{"compound": "α-Al2O3", "system": "La_{Al}-F_{O} pair, global-minimum configuration found for each charge state", "method": "HSE06", "remark": "its two charges lie on unlike sites or axes; it may have changed its form; not checked against measurements", "transition level above the valence band top at -2% biaxial strain in the (001) plane (+1/-1) [eV]": 6.960}
{"compound": "HfSiO4", "space_group": "I4_1/amd", "system": "Y_{Hf}-F_{O} pair, global-minimum configuration found for each charge state", "method": "HSE06", "remark": "the supercell may bias an open shell's anisotropy; a charge isn't stable at this strain; not checked against measurements", "transition level above the valence band top at -2% biaxial strain in the (001) plane (+1/0) [eV]": -0.048}
{"compound": "4H-SiC", "system": "Si_{C}-Mg_{Si} pair, global-minimum configuration found for each charge state", "method": "HSE06", "remark": "a charge isn't stable at this strain; not checked against measurements", "transition level above the valence band top at -2% biaxial strain in the (001) plane (0/-1) [eV]": 1.362}